DFT results

Formula; Symmetry; System; Theory; Remark; O 1s XPS chemical shift vs. the equivalent site in the defect-free crystal [eV]; ΔEB(O 1s) relative to the perfect-crystal O site average [eV]
hexagonal La2O3; P-3m1, no. 164; Zr substituting for La, charge -1, atom: O with 5 La at 2.48 to 2.81 Å, 3.4 Å from the defect; HSE06 ΔSCF on r2SCAN geometries; such values missed their lab check; -0.33; -0.59